First-principles data

Task: estimate the SCAN result for In2BP3O12 [P63/m].
Answer: theoretical lowest direct bandgap 4.81 eV

In experiments on TlS (TlS II, α-NaFeO2 type, R-3m), the optical gap is 1.0 eV (298 K, metastable high-pressure phase, measured at ambient pressure; approximate, ±0.1 eV, optical absorption).
Q: What does PBE0 give for tetragonal thallium monosulfide [I4/mcm] (using the r2SCAN-rVV10 relaxed structure)?
A: The theoretical lowest direct bandgap is 2.11 eV.